At the PBEsol on HSE06 geometries level, a nearest-neighbor Sc_{Al}–Hᵢ pair in wurtzite AlN (charge 0, spin 1/2, about Cs symmetry, nucleus: Al with 4 N at 1.88 to 1.90 Å, 3.95 Å from the atom with the most spin, mean of 2 alike) (remark: this charge is never the stable one; the isotropic part lacks core polarization) shows a ²⁷Al isotropic hyperfine coupling constant of 27.0 MHz and a ²⁷Al anisotropic hyperfine constant b (A∥ = a + 2b) of 2.78 MHz. At the r2SCAN on HSE06 geometries level, C on Al's site next to Y on Al's site in alpha-Al2O3 (R-3c) (charge 0, spin 1/2, about C1 symmetry, nucleus: Al with 6 O at 1.78 to 2.18 Å, 3.16 Å from the atom with the most spin, mean of 2 alike) (remark: the isotropic part lacks core polarization) shows a ²⁷Al isotropic hyperfine coupling constant of 16.0 MHz and a ²⁷Al anisotropic hyperfine constant b (A∥ = a + 2b) of 1.40 MHz.